Formula, System, Theory, Remark, Result
gaseous RhCp(CO), -, ωB97X-D3(BJ), -, μ 2.07 D
isolated neutral Be–Os diatomic system, "lowest-lying state found, taken as positive with the positive pole at Os", scalar-relativistic r2SCAN, -, net electric dipole at a pair distance of 0.45 Å 1.75 D; net electric dipole at a pair distance of 0.5 Å 1.93 D; net electric dipole at a pair distance of 0.6 Å 2.32 D; net electric dipole at a pair distance of 0.7 Å 2.55 D; net electric dipole at a pair distance of 0.8 Å 2.58 D; net electric dipole at a pair distance of 0.9 Å 2.48 D
gaseous AlMe2(PH3), name: dimethyl(phosphine)aluminium, ωB97M-V without VV10//ωB97X-D3(BJ), -, dipole moment μ 2.95 D
isolated neutral Mo–Ir diatomic system, "lowest-lying state found, taken as positive with the positive pole at Ir", scalar-relativistic r2SCAN, -, net electric dipole at a pair distance of 0.8 Å -3.29 D; net electric dipole at a pair distance of 0.9 Å -3.36 D; net electric dipole at a pair distance of 1 Å -3.51 D; net electric dipole at a pair distance of 1.1 Å -3.63 D; net electric dipole at a pair distance of 1.2 Å -0.48 D; net electric dipole at a pair distance of 1.3 Å -0.48 D
gaseous CH3CHSH, -, ωB97X-D3(BJ), -, μ 1.25 D
isolated neutral Cd–Cs diatomic system, "lowest-lying state found, taken as positive with the positive pole at Cs", scalar-relativistic r2SCAN, -, net electric dipole at a pair distance of 1.4 Å 6.27 D; net electric dipole at a pair distance of 1.5 Å 6.63 D; net electric dipole at a pair distance of 1.6 Å 6.90 D; net electric dipole at a pair distance of 1.8 Å 7.24 D; net electric dipole at a pair distance of 2 Å 7.40 D; net electric dipole at a pair distance of 2.2 Å 7.51 D
gaseous ZrI3, -, PBE0-D3(BJ), -, molecular dipole moment 0.01 D; HOMO energy -6.23 eV; computed ΔE_HOMO-LUMO 3.33 eV; zero-point energy (ZPE) 4.8 kJ/mol; S° at 298 K 391 J/(mol K)
gaseous Sn(EtCp)2, -, PBE0-D3(BJ), -, μ 0.56 D; HOMO level -5.99 eV; computed E_gap (HOMO-LUMO) 5.20 eV; zero-point energy (ZPE) 731.5 kJ/mol; standard molar entropy S°_m(298 K) 541 J/(mol K); wavenumber of the strongest IR-active mode in the harmonic approximation 786 cm-1
gaseous ZnMe(dmae), dmae: 2-dimethylaminoethoxo, PBE0-D3(BJ), -, μ 4.03 D; HOMO level -6.64 eV; computed E_gap (HOMO-LUMO) 6.25 eV; zero-point energy (ZPE) 472.4 kJ/mol; standard molar entropy S°_m(298 K) 433 J/(mol K); wavenumber of the strongest IR-active mode in the harmonic approximation 2999 cm-1
gaseous InMe3, name: trimethylindium (TMIn), ωB97M-V without VV10//ωB97X-D3(BJ), -, dipole moment μ 0.01 D
gaseous W(CF3)F5, name: pentafluoro(trifluoromethyl)tungsten, ωB97M-V without VV10//ωB97X-D3(BJ), -, dipole moment μ 0.77 D
gaseous Hf(cyclo[NSiH2NHSiH2])CpCl2, -, ωB97X-D3(BJ), -, μ 3.75 D
gaseous Te(iPr)2, name: diisopropyltellurium, ωB97M-V without VV10//ωB97X-D3(BJ), -, dipole moment μ 1.52 D
gaseous TiCp2Cl2, name: dichlorobis(cyclopentadienyl)titanium, ωB97M-V without VV10//ωB97X-D3(BJ), -, dipole moment μ 5.20 D
gaseous CdMe, name: methylcadmium, ωB97M-V without VV10//ωB97X-D3(BJ), -, dipole moment μ 0.07 D
gaseous MoOBr3, name: tribromooxomolybdenum, ωB97M-V without VV10//ωB97X-D3(BJ), -, dipole moment μ 0.81 D
gaseous MoH(CH3O)(CO)5, -, ωB97X-D3(BJ), -, μ 0.76 D
gaseous CH3C(CH2)NCH2, -, PBE0-D3(BJ), -, molecular dipole moment 1.20 D; HOMO energy -6.78 eV; computed ΔE_HOMO-LUMO 5.87 eV; zero-point energy (ZPE) 266.6 kJ/mol; S° at 298 K 316 J/(mol K)
isolated neutral O–Rh diatomic system, "lowest-lying state found, taken as positive with the positive pole at Rh", scalar-relativistic r2SCAN, -, net electric dipole at a pair distance of 0.15 Å -0.98 D; net electric dipole at a pair distance of 0.2 Å 0.58 D; net electric dipole at a pair distance of 0.25 Å 1.07 D; net electric dipole at a pair distance of 0.3 Å 1.16 D; net electric dipole at a pair distance of 0.35 Å 0.88 D; net electric dipole at a pair distance of 0.4 Å 0.38 D
isolated neutral Zn–Xe diatomic system, "lowest-lying state found, taken as positive with the positive pole at Xe", scalar-relativistic r2SCAN, -, net electric dipole at a pair distance of 0.7 Å 2.82 D; net electric dipole at a pair distance of 0.8 Å 0.84 D; net electric dipole at a pair distance of 0.9 Å 1.78 D; net electric dipole at a pair distance of 1 Å 3.04 D; net electric dipole at a pair distance of 1.1 Å 3.95 D; net electric dipole at a pair distance of 1.2 Å 4.50 D
gaseous RhCl4, name: rhodium tetrachloride, ωB97M-V without VV10//ωB97X-D3(BJ), -, dipole moment μ 0.37 D
gaseous Mo(C4H6F3O)4O (C4H6F3O has SMILES CC(C)([O-])C(F)(F)F), "from the crystal with space group P-1, hypothetical packing copied from the W analogue", rev-vdW-DF2, -, μ 0.39 D; lowest harmonic wavenumber 8 cm-1; average length of the Mo–O bonds 1.868 Å
gaseous [V(OEt)4]2, -, PBE0-D3(BJ), a ground state's spin is unsure, μ 0.46 D; HOMO level -6.38 eV; computed E_gap (HOMO-LUMO) 4.45 eV; zero-point energy (ZPE) 1489.0 kJ/mol; standard molar entropy S°_m(298 K) 942 J/(mol K); wavenumber of the strongest IR-active mode in the harmonic approximation 1143 cm-1
gaseous Cu(NH2)2, name: diamidocopper, ωB97M-V without VV10//ωB97X-D3(BJ), -, dipole moment μ 0.00 D
isolated neutral Xe–Pb diatomic system, "lowest-lying state found, taken as positive with the positive pole at Pb", scalar-relativistic r2SCAN, -, net electric dipole at a pair distance of 0.9 Å 1.31 D; net electric dipole at a pair distance of 1 Å -1.19 D; net electric dipole at a pair distance of 1.1 Å -2.29 D; net electric dipole at a pair distance of 1.2 Å -2.88 D; net electric dipole at a pair distance of 1.3 Å -3.26 D; net electric dipole at a pair distance of 1.4 Å -3.54 D
isolated neutral Sn–Au diatomic system, "lowest-lying state found, taken as positive with the positive pole at Au", scalar-relativistic r2SCAN, -, net electric dipole at a pair distance of 1.5 Å -0.35 D; net electric dipole at a pair distance of 1.6 Å -0.12 D; net electric dipole at a pair distance of 1.8 Å 0.08 D; net electric dipole at a pair distance of 2 Å 0.04 D; net electric dipole at a pair distance of 2.2 Å -0.21 D; net electric dipole at a pair distance of 2.4 Å -0.64 D
gaseous triplet PtH2(CH3)2(CO), -, ωB97X-D3(BJ), "a species has a lower, rearranged form; a species is a high-lying triplet, not what would really form", μ 1.33 D
isolated neutral Mn–Pb diatomic system, "lowest-lying state found, taken as positive with the positive pole at Pb", scalar-relativistic r2SCAN, -, net electric dipole at a pair distance of 1.4 Å -0.82 D; net electric dipole at a pair distance of 1.5 Å 0.25 D; net electric dipole at a pair distance of 1.6 Å 0.26 D; net electric dipole at a pair distance of 1.8 Å -0.62 D; net electric dipole at a pair distance of 2 Å -1.46 D; net electric dipole at a pair distance of 2.2 Å -1.82 D
gaseous GeMe(CF3), name: methyl(trifluoromethyl)germanium, ωB97M-V without VV10//ωB97X-D3(BJ), -, dipole moment μ 2.75 D
gaseous Ti(NHMe)4, -, PBE0-D3(BJ), -, μ 0.37 D; HOMO level -6.12 eV; computed E_gap (HOMO-LUMO) 5.61 eV; zero-point energy (ZPE) 562.1 kJ/mol; standard molar entropy S°_m(298 K) 524 J/(mol K); wavenumber of the strongest IR-active mode in the harmonic approximation 2991 cm-1
isolated neutral Na–Sn diatomic system, "lowest-lying state found, taken as positive with the positive pole at Sn", scalar-relativistic r2SCAN, the basis may hold a barely bound electron too tightly, net electric dipole at a pair distance of 0.2 Å -1.36 D
an isolated pair of neutral W and Bi atoms, "lowest electronic state found, positive if the Bi end is positive", scalar-relativistic r2SCAN, -, net electric dipole at a pair distance of 0.45 Å -1.77 D; net electric dipole at a pair distance of 0.5 Å 0.31 D; net electric dipole at a pair distance of 0.6 Å -1.11 D; net electric dipole at a pair distance of 0.7 Å -0.67 D; net electric dipole at a pair distance of 0.8 Å -0.34 D; net electric dipole at a pair distance of 0.9 Å -0.42 D